Q: What does DFT (PBEsol) give for Al₂ScLaO₆ [Imm2, orthorhombic]?
A: The mean atomic volume is 10.2 Å3/atom.

Q: What does PET-OMat-S+D3(BJ) (machine-learned potential) give for TaLi₇As₄ [C2/c, monoclinic]?
A: The G_Hill is 27.92 GPa, the isotropic Young's modulus in the Voigt–Reuss–Hill (VRH) scheme is 69.04 GPa, the νH is 0.236, the longitudinal sound speed in the polycrystalline material is 4.388 km/s, the transverse acoustic velocity vT in polycrystalline form is 2.578 km/s and the Debye temperature ΘD from the average sound velocity is 328.1 K.

Task: estimate the HSE06@PBE result for Al₂LuLaO₆ [P4/mmm, tetragonal] (at 2.5 gigapascals).
Answer: calculated VBM–CBM gap 4.96 eV

Task: estimate the DFT (PBEsol) result for KSrH3 [Pm-3m].
Answer: lowest optical phonon frequency at Γ (imaginary shown as negative) -564.1 cm⁻¹